crystal & system & functional & remark & reactive adsorption energy from the gas (negative if exothermic) [eV] \\
\hline
AlMe3 adsorbed on dried amorphous SiO2, with strained, exposed Si and 1.4 free OH per nm² & coverage 0.69 per nm², reacted: split into AlC2H6 (on O) and CH3 (on Si), 1 Al-C bond opened & HSE06-D3//r2SCAN+rVV10 & the same calculation in r2SCAN+rVV10 missed its lab check; one small patch, and a learned potential made the glass; counts from the monomer, though the vapour can be largely dimers; the surface is metastable, as it has a lower form; other products may be lower & -3.91 \\
XeF2 adsorbed on Si(100)-(2×1), with one F on each dimer atom & coverage 0.85 per nm², reacted: split into Xe (unbound) and 2 × F (on Si), 2 Xe-F bonds opened & r2SCAN+rVV10 & not checked against measurements; other products may be lower & -7.22 \\